Computed values

At the HSE06 on r2SCAN geometries level, an O atom (bonded to 4 In; 2.92 Å from the defect) at an O vacancy holding two H (charge 0; as two H on metals; the missing O was bonded to 2 In and 1 Zn; nearest metals In at 2.0 Å, Zn at 2.1 Å, In at 2.1 Å, Zn at 3.6 Å and Zn at 3.6 Å) in a-InGaZnO4 at a low density of 5.53 g/cm³ (remark: such values missed their lab check; a learned potential made the glass) shows a quadrupole coupling C_Q of ¹⁷O of 1.97 MHz.